Simulation summary

Formula & Functional & Remark & Sn-Cl distance (broken bond, in the product) [Å] & Sn-Cl Mayer bond order (broken bond, in the product) & Sn-Ge distance (new bond in the product) [Å] & Sn-Ge Mayer bond order (new bond in the product) & Ge-Cl distance (new bond in the product) [Å] & Ge-Cl Mayer bond order (new bond in the product) \\
\hline
insertion SnCl2(g) + GeH2(g) → Sn(GeH2Cl)Cl(g) & ωB97X-D3(BJ) & the bond is only partly broken in the product & 2.73 & 0.41 & 2.63 & 0.81 & 2.29 & 0.72 \\